compound, case, functional, remark, result
"In-Ga-Zn oxide (amorphous, 1:4:1 metal atomic ratio)", "O atom (bonded to 1 In and 2 Ga; 3.44 Å from the defect) at interstitial H (charge -1; as H on metal; nearest metals Ga at 1.6 Å, Ga at 2.1 Å, In at 3.1 Å, Ga at 3.3 Å and Ga at 3.4 Å)", HSE06 on r2SCAN geometries, such values missed their lab check; a learned potential made the glass; usually not the lowest form at this charge; includes a lasting rearrangement of the glass, quadrupole coupling C_Q of ¹⁷O 5.25 MHz
"In-Ga-Zn oxide (amorphous, 2:1:2 metal atomic ratio)", "O atom (bonded to 2 In and 1 Ga; 3.99 Å from the defect) at an O vacancy holding one H (charge +1; as H on metal; the missing O was bonded to 2 In and 1 Zn; nearest metals In at 2.0 Å, Zn at 2.1 Å, In at 2.1 Å, Zn at 2.9 Å and Ga at 3.6 Å)", LAK on r2SCAN geometries, such values missed their lab check; a learned potential made the glass, quadrupole coupling C_Q of ¹⁷O 3.93 MHz
non-crystalline InGaZnO4, "O atom (bonded to 1 In, 1 Ga and 1 Zn; 3.81 Å from the defect) at an O vacancy with one H 2.7 Å away (charge -1; as H on metal; the missing O was bonded to 1 In and 3 Zn; the metals nearest to the vacant site are In at 1.4 Å, Zn at 2.2 Å, Zn at 2.4 Å, Zn at 3.0 Å and In at 3.2 Å)", DFT (r2SCAN), "such values missed their lab check; a learned potential made the glass; metals trap two of the electrons, and in HSE06 such forms are almost never as stable as charge +1; includes a lasting rearrangement of the glass; the sign means little, as η is near 1", quadrupole coupling C_Q of ¹⁷O 4.25 MHz; field-gradient asymmetry η 0.98
amorphous indium-zinc oxide (1:5 In:Zn), "O atom (bonded to 1 In and 2 Zn; to 2 In and 2 Zn without the defect; 2.03 Å from the defect) at an O vacancy (charge +2; the missing O was bonded to 2 In and 2 Zn; nearest metals In at 2.4 Å, In at 2.5 Å, Zn at 2.6 Å, Zn at 2.6 Å and Zn at 3.4 Å)", HSE06 on r2SCAN geometries, such values missed their lab check; a learned potential made the glass, quadrupole coupling C_Q of ¹⁷O -3.27 MHz
amorphous gallium-zinc oxide (1:2 Ga:Zn), "O atom (bonded to 3 Zn; 2.98 Å from the defect) at interstitial H (charge +1; as a hydroxyl; nearest metals Zn at 2.5 Å, Ga at 2.5 Å, Zn at 2.6 Å, Zn at 2.9 Å and Zn at 3.1 Å)", DFT (r2SCAN), such values missed their lab check; a learned potential made the glass, quadrupole coupling C_Q of ¹⁷O 4.39 MHz; field-gradient asymmetry η 0.35
amorphous indium-zinc oxide (5:1 In:Zn), "O atom (bonded to 3 In; 3.87 Å from the defect) at an O vacancy holding two H (charge 0; as two H on metals; the missing O was bonded to 2 In and 1 Zn; nearest metals Zn at 1.9 Å, In at 2.2 Å, In at 2.4 Å, Zn at 3.2 Å and In at 3.4 Å)", LAK on r2SCAN geometries, such values missed their lab check; a learned potential made the glass; the structure isn't a minimum in HSE06, quadrupole coupling C_Q of ¹⁷O 2.73 MHz
amorphous Ga-Zn oxide (Ga:Zn = 1:1), "O atom (bonded to 1 Ga and 2 Zn; 3.14 Å from the defect) at interstitial H (charge -1; as H on metal; nearest metals Zn at 1.6 Å, Zn at 1.7 Å, Ga at 3.2 Å, Ga at 3.2 Å and Ga at 3.5 Å)", HSE06 on r2SCAN geometries, such values missed their lab check; a learned potential made the glass; usually not the lowest form at this charge; includes a lasting rearrangement of the glass, quadrupole coupling C_Q of ¹⁷O 5.18 MHz
"In-Ga-Zn oxide (amorphous, 5:1:3 metal atomic ratio)", "O atom (bonded to 3 In and 1 Zn at 1.94 to 2.36 Å), defect-free, quenched sample 5", LAK on r2SCAN geometries, such values missed their lab check; a learned potential made the glass, quadrupole coupling C_Q of ¹⁷O 2.10 MHz
amorphous In-Zn oxide (In:Zn = 2:1), "O atom (bonded to 1 In and 3 Zn at 1.99 to 2.15 Å), defect-free, quenched sample 5", LAK on r2SCAN geometries, such values missed their lab check; a learned potential made the glass, quadrupole coupling C_Q of ¹⁷O -2.99 MHz
amorphous indium-zinc oxide (1:1 In:Zn), "O atom (bonded to 2 In and 2 Zn; 3.53 Å from the defect) at an O vacancy (charge +2; the missing O was bonded to 1 In and 2 Zn; nearest metals Zn at 2.0 Å, In at 2.1 Å, Zn at 2.4 Å, Zn at 3.4 Å and Zn at 3.4 Å)", DFT (r2SCAN), such values missed their lab check; a learned potential made the glass; includes a lasting rearrangement of the glass, quadrupole coupling C_Q of ¹⁷O -3.28 MHz; field-gradient asymmetry η 0.89
amorphous indium-gallium oxide (1:2 In:Ga), "O atom (bonded to 2 In and 1 Ga; 2.85 Å from the defect) at an O vacancy with one H 2.3 Å away (charge -1; as H on metal; the missing O was bonded to 1 In and 3 Ga; the metals nearest to the vacant site are Ga at 1.6 Å, Ga at 1.7 Å, Ga at 2.3 Å, In at 2.7 Å and Ga at 3.3 Å)", DFT (r2SCAN), "such values missed their lab check; a learned potential made the glass; metals trap two of the electrons, and in HSE06 such forms are almost never as stable as charge +1", quadrupole coupling C_Q of ¹⁷O 4.99 MHz; field-gradient asymmetry η 0.11
amorphous In-Ga-Zn oxide (In:Ga:Zn = 1:2:1), "O atom (bonded to 1 In, 1 Ga and 1 Zn; 2.90 Å from the defect) at interstitial H (charge -1; as H on metal; nearest metals Ga at 1.6 Å, Zn at 2.6 Å, Ga at 2.8 Å, Zn at 2.9 Å and In at 3.0 Å)", LAK on r2SCAN geometries, such values missed their lab check; a learned potential made the glass; usually not the lowest form at this charge; includes a lasting rearrangement of the glass, quadrupole coupling C_Q of ¹⁷O 3.02 MHz
"In-Ga-Zn oxide (amorphous, 1:1:2 metal atomic ratio)", "O atom (bonded to 2 Ga and 1 Zn; 3.12 Å from the defect) at an O vacancy (charge +2; the missing O was bonded to 1 In and 2 Zn; nearest metals Zn at 2.0 Å, Zn at 2.4 Å, In at 2.7 Å, Ga at 3.1 Å and Ga at 3.5 Å)", LAK on r2SCAN geometries, such values missed their lab check; a learned potential made the glass, quadrupole coupling C_Q of ¹⁷O 5.18 MHz
amorphous indium-gallium oxide (1:5 In:Ga), "O atom (bonded to 1 In and 2 Ga at 1.83 to 2.43 Å), defect-free, quenched sample 6", r2SCAN with semicore states, such values missed their lab check; a learned potential made the glass, quadrupole coupling C_Q of ¹⁷O 4.49 MHz
"In-Ga-Zn oxide (amorphous, 2:3:1 metal atomic ratio)", "O atom (bonded to 1 In and 2 Ga; 2.82 Å from the defect) at interstitial H (charge +1; as a hydroxyl; nearest metals Ga at 2.5 Å, Ga at 2.6 Å, Ga at 2.6 Å, Zn at 2.7 Å and In at 2.8 Å)", HSE06 on r2SCAN geometries, such values missed their lab check; a learned potential made the glass, quadrupole coupling C_Q of ¹⁷O 6.15 MHz
"In-Ga-Zn oxide (amorphous, 3:2:1 metal atomic ratio)", "O atom (bonded to 3 In and 1 Ga; 2.86 Å from the defect) at an O vacancy holding one H (charge +1; as H on metal; the missing O was bonded to 3 In and 1 Ga; nearest metals In at 2.1 Å, In at 2.3 Å, In at 2.3 Å, Ga at 2.4 Å and Ga at 3.7 Å)", DFT (r2SCAN), such values missed their lab check; a learned potential made the glass, quadrupole coupling C_Q of ¹⁷O -1.65 MHz; field-gradient asymmetry η 0.68
"In-Ga-Zn oxide (amorphous, 5:1:6 metal atomic ratio)", "O atom (bonded to 2 In and 3 Zn; 3.85 Å from the defect) at interstitial H (charge +1; as a hydroxyl; nearest metals Ga at 2.6 Å, In at 2.7 Å, In at 2.8 Å, In at 2.9 Å and Zn at 3.3 Å)", HSE06 on r2SCAN geometries, such values missed their lab check; a learned potential made the glass, quadrupole coupling C_Q of ¹⁷O 2.97 MHz
amorphous In-Ga oxide (In:Ga = 1:1), "O atom (bonded to 3 In and 1 Ga; 2.46 Å from the defect) at an O vacancy holding one H (charge -1; as H on metal; the missing O was bonded to 1 In and 2 Ga; nearest metals Ga at 1.6 Å, Ga at 1.6 Å, In at 2.3 Å, In at 3.4 Å and Ga at 3.6 Å)", HSE06 on r2SCAN geometries, "such values missed their lab check; a learned potential made the glass; metals trap two of the electrons, and in HSE06 such forms are almost never as stable as charge +1", quadrupole coupling C_Q of ¹⁷O -3.22 MHz
amorphous gallium-zinc oxide (5:1 Ga:Zn), "O atom (bonded to 3 Ga; 2.93 Å from the defect) at an O vacancy (charge 0; the missing O was bonded to 3 Ga and 1 Zn; nearest metals Ga at 1.6 Å, Ga at 1.8 Å, Ga at 2.1 Å, Zn at 2.7 Å and Ga at 3.5 Å)", LAK on r2SCAN geometries, such values missed their lab check; a learned potential made the glass, quadrupole coupling C_Q of ¹⁷O 5.43 MHz
amorphous indium-zinc oxide (1:2 In:Zn), "O atom (bonded to 3 Zn; 3.12 Å from the defect) at interstitial H (charge -1; as H on metal; nearest metals Zn at 1.6 Å, Zn at 1.7 Å, Zn at 3.2 Å, Zn at 3.2 Å and Zn at 3.2 Å)", LAK on r2SCAN geometries, such values missed their lab check; a learned potential made the glass; usually not the lowest form at this charge, quadrupole coupling C_Q of ¹⁷O 2.54 MHz
amorphous indium-gallium oxide (3:1 In:Ga), "O atom (bonded to 2 In and 1 Ga; 4.00 Å from the defect) at interstitial H (charge +1; as a hydroxyl; nearest metals Ga at 2.2 Å, In at 2.6 Å, In at 2.6 Å, In at 2.7 Å and In at 2.7 Å)", HSE06 on r2SCAN geometries, such values missed their lab check; a learned potential made the glass, quadrupole coupling C_Q of ¹⁷O 5.11 MHz
amorphous Ga-Zn oxide (Ga:Zn = 2:1), "O atom (bonded to 2 Ga and 1 Zn; 3.11 Å from the defect) at interstitial H (charge -1; as a hydroxyl; nearest metals Ga at 2.5 Å, Zn at 2.6 Å, Ga at 2.7 Å, Zn at 2.7 Å and Zn at 2.9 Å)", DFT (r2SCAN), such values missed their lab check; a learned potential made the glass; metals trap two of the electrons; includes a lasting rearrangement of the glass, quadrupole coupling C_Q of ¹⁷O 5.11 MHz; field-gradient asymmetry η 0.09
amorphous gallium-zinc oxide (1:5 Ga:Zn), "O atom (bonded to 1 Ga and 3 Zn; 3.31 Å from the defect) at an O vacancy (charge +2; the missing O was bonded to 4 Zn; nearest metals Zn at 2.1 Å, Zn at 2.4 Å, Zn at 2.5 Å, Zn at 2.5 Å and Zn at 3.0 Å)", DFT (r2SCAN), "such values missed their lab check; a learned potential made the glass; the sign means little, as η is near 1", quadrupole coupling C_Q of ¹⁷O 2.36 MHz; field-gradient asymmetry η 0.92
non-crystalline Ga2O3, "O atom (bonded to 3 Ga; 3.43 Å from the defect) at an O vacancy (charge +2; the missing O was bonded to 3 Ga; nearest metals Ga at 1.8 Å, Ga at 2.5 Å, Ga at 2.5 Å, Ga at 2.5 Å and Ga at 3.1 Å)", LAK on r2SCAN geometries, such values missed their lab check; a learned potential made the glass; includes a lasting rearrangement of the glass, quadrupole coupling C_Q of ¹⁷O 5.83 MHz